Cu1 Ga1 S1 Se1 (Cc, monoclinic)
functional: GGA-PBEsol
electron effective mass: 0.08 m_e

Al1 La1 S2 (Pmn2<sub>1</sub>, orthorhombic)
functional: HISS
electron effective mass: 1.45 m_e

Be2TeS (P2/m)
functional: rVV10
electron effective mass: 0.51 m_e

Cd2 Hg1 S1 Te2 (Cm, monoclinic)
functional: SCAN+rVV10
remark: doubtful: the gap is so narrow that the bands may be inverted
electron effective mass: 0.04 m_e

Bi1 F6 K1 (P312, trigonal)
functional: HISS
electron effective mass: 1.51 m_e

Br1 Cl1 Cs2 I4 Pb2 (Amm2, orthorhombic)
functional: r2SCAN+SOC
electron effective mass: 0.15 m_e

BaZrN2O8 (P-3m1)
functional: r²SCAN
electron effective mass: 0.82 m_e

Lu1 N2 Nb1 (P6<sub>3</sub>/mmc, hexagonal)
functional: HSE
electron effective mass: 0.31 m_e

Ge6 O8 Si1 (F-43m, cubic)
functional: GGA-PBEsol
electron effective mass: 0.56 m_e

Gd3RbNa2S6 (C2/m)
functional: r²SCAN
remark: doubtful
electron effective mass: 0.55 m_e

Be1 Ca2 O3 (Imm2, orthorhombic)
functional: WC
electron effective mass: 1.01 m_e

Cs1 K1 O4 Sb2 (C2, monoclinic)
functional: GGA-PBEsol
remark: doubtful: it relaxed to a cell whose proportions differ from the given one's by over 8%
electron effective mass: 0.81 m_e

Hg1 Pb2 S1 Se2 (P3m1, trigonal)
functional: HSE
electron effective mass: 0.16 m_e

Cu4 Te4 Zr1 (I-42m, tetragonal)
functional: r²SCAN
electron effective mass: 0.62 m_e

K2LiYI6 (R3)
functional: r²SCAN
remark: doubtful
electron effective mass: 2.24 m_e

LiAuH2 (R-3m)
functional: optB88-vdW
electron effective mass: 0.11 m_e

Be1 Cd4 S6 Zn1 (Cm, monoclinic)
functional: r²SCAN
electron effective mass: 0.20 m_e

YPbO2Cl (I4mm)
functional: MVS
electron effective mass: 0.58 m_e

Ge1 Hf1 Li1 Rh1 (F-43m, cubic)
functional: r²SCAN
electron effective mass: 0.59 m_e

Cd2 Mg3 O6 Zn1 (Amm2, orthorhombic)
functional: HSE
electron effective mass: 0.31 m_e

Al2 In1 N7 Y4 (R3m, rhombohedral)
functional: GGA-PBEsol
electron effective mass: 0.39 m_e

Ge1 Hg1 Li2 S2 Te2 (C2, monoclinic)
functional: GGA-PBEsol
electron effective mass: 0.15 m_e

Te4Sb3AsCl4 (Cm)
functional: r2SCAN+D3(BJ)
electron effective mass: 0.55 m_e

Cu1 Ga1 Mg2 Te4 (I-42m, tetragonal)
functional: DFT-LDA
remark: doubtful
electron effective mass: 0.11 m_e